formula & symmetry & system & theory & donor level below the CBM [eV] & acceptor CTL w.r.t. VBM [eV] & depth of the deepest CTL from the closest band edge [eV] & H⁺ interstitial formation energy at the valence band edge [eV] \\
\hline
W3TeS5 & Cmc21 & interstitial H & r2SCAN+rVV10, against HSE06's band edges & 0.26 & 1.09 & 0.26 & 1.22 \\